Computed values

crystal, space group, system, theory, remark, total magnetic moment per cell [μ_B], largest atomic spin magnetic moment [μ_B]
Sn₂La₂O₇ pyrochlore, -, "Ca_La defect, 1/8 substitution", GGA-PBEsol, "doubtful: the moment doesn't fit the electron count, so bands are partly filled on this k-mesh", 0.666, 0.068
CuLaO₃, No. 14, "neutral V_La defect, 40 atoms per supercell", r²SCAN, -, 3, 0.559
Al₂MgO₄, No. 63, "Pd_Al defect, 1/12 substitution", r²SCAN, -, 1, 0.601
Rb2SeF4Br2, I4/mmm, "Ba substituting for Rb, 1 in 8", LDA, doubtful, 0.104, 0.013